The (010) face of Sc2Mo3Ge4 [No. 62] (Ge termination above Sc) was studied in r2SCAN, where its vacuum work function equals 4.40 eV.

The (110) face of Ni3CdN [No. 221] (a half-occupied layer of Ni termination above NiCdN) was studied in r2SCAN, where its vacuum work function equals 4.60 eV.

The (001) face of La2RhAu [No. 38] (Au termination above La) was studied in r2SCAN, where its vacuum work function equals 3.35 eV.

Within r2SCAN, the (10-10) surface of Ni2Ga [P63/mmc] (ending in NiGa over 2 Ni) is found to have a vacuum work function of 4.69 eV.

Within r2SCAN, the (11-21) face of LiSmGe [No. 189] (2 Ge termination above 2 Sm) is found to have a vacuum work function of 3.65 eV.

The (100) face of GdFe4Al8 [No. 139] (GdAl4 termination above Al) was studied in r2SCAN, where its vacuum work function equals 4.17 eV.

The (100) surface of TiAu2Zn [Fm-3m] (ending in TiZn over 2 Au) was studied in r2SCAN, where its vacuum work function equals 3.91 eV.

The (101) surface of Ho6Co2Al [Immm] (ending in Al over Co) was studied in r2SCAN, where its vacuum work function equals 3.95 eV.

The (011) face of MnFeAl12 [No. 38] (2 Al termination above 2 Al, Al and Fe) was studied in r2SCAN, where its vacuum work function equals 4.21 eV.

The (010) face of LaRhSi2 [No. 63] (a half-occupied layer of La termination above Rh) was studied in r2SCAN, where its vacuum work function equals 2.44 eV.

The (110) face of tantalum tetratelluride (TaTe4) [No. 124] (Te termination above Te and Ta) was studied in r2SCAN+rVV10, where its vacuum work function equals 3.97 eV.

Within r2SCAN, the (111) face of Mn3Co20B6 [No. 225] (Mn termination above 3 B) is found to have a vacuum work function of 5.02 eV.

The (10-10) surface of ZrRuAs [P-62m] (ending in half a plane of Ru over As) was studied in r2SCAN, where its vacuum work function equals 3.90 eV.

Within r2SCAN, the (0001) face of Zr3AlC2 MAX phase [No. 194] (Al termination above Zr) is found to have a vacuum work function of 4.34 eV.

Within r2SCAN+rVV10, the (001) surface of Li(O2)4 [P2/m] (ending in 2 O over 2 O) is found to have a vacuum work function of 5.12 eV.

The (111) face of C15 YNi2 (a half-occupied layer of Ni termination above Y) was studied in r2SCAN, where its vacuum work function equals 3.19 eV.

Within r2SCAN, the (0001) face of rhombohedral CaC6 (a half-occupied layer of Ca termination above 6 C) is found to have a vacuum work function of 3.14 eV.

Within r2SCAN, the (0001) face of In5Bi [No. 155] (a half-occupied layer of In termination above 3 In) is found to have a vacuum work function of 3.95 eV.

The (100) face of Sc7Pd2Se2 [No. 44] (Sc7Pd2Se2 termination above Sc7Pd2Se2) was studied in r2SCAN, where its vacuum work function equals 3.21 eV.

The (211) surface of Fe5Si3 [Im-3m] (ending in Fe2Si2 over Fe3Si) was studied in r2SCAN, where its vacuum work function equals 4.47 eV.

Within r2SCAN, the (0001) face of Ba2CaPt7B2 [No. 166] (a half-occupied layer of Pt termination above Ba) is found to have a vacuum work function of 2.32 eV.

Within r2SCAN, the (010) surface of TbPt2Si [Pnma] (ending in half a plane of Pt over Pt) is found to have a vacuum work function of 4.52 eV.

Within r2SCAN, the (110) face of TiW5 [No. 65] (a half-occupied layer of Ti termination above W) is found to have a vacuum work function of 3.89 eV.

The (110) face of Zr4RhIr [No. 97] (2 Zr termination above Zr) was studied in r2SCAN, where its vacuum work function equals 3.42 eV.

The (111) face of full-Heusler Ni2HfSn [No. 225] (a half-occupied layer of Sn termination above Ni) was studied in r2SCAN, where its vacuum work function equals 4.72 eV.

Within r2SCAN, the (111) surface of C15 NbCr2 [Fd-3m] (ending in Nb over Cr) is found to have a vacuum work function of 4.10 eV.

Within r2SCAN, the (100) face of Sr11In7 [No. 225] (4 Sr termination above 4 Sr and 4 In) is found to have a vacuum work function of 2.51 eV.

The (010) face of MgNb2S4 [No. 58] (a half-occupied layer of Mg termination above 2 S) was studied in r2SCAN, where its vacuum work function equals 2.48 eV.

The (110) surface of W3B2 [P4/mbm] (ending in B over W2B2) was studied in r2SCAN, where its vacuum work function equals 4.96 eV.

Within r2SCAN, the (101) surface of CrFeCoGe [Imm2] (ending in Fe over Ge) is found to have a vacuum work function of 3.22 eV.

Within r2SCAN, the (111) face of CaPb3 [No. 221] (CaPb3 termination above CaPb3) is found to have a vacuum work function of 3.57 eV.

The (101) face of La3Pt2Si2N3 [No. 139] (La termination above N and La) was studied in r2SCAN, where its vacuum work function equals 2.57 eV.